DFT results

phonons alone in r²SCAN, at 300 K run on CaGaGe (space group P63/mmc) finished: mean free path of conduction electrons at 300 K with the r2SCAN meta-GGA = 6.2 nm
phonons alone in r²SCAN, at 300 K run on trigonal Er2NCl2 (space group P-3m1, No. 164) finished: mean free path of conduction electrons at 300 K with the r2SCAN meta-GGA = 5.0 nm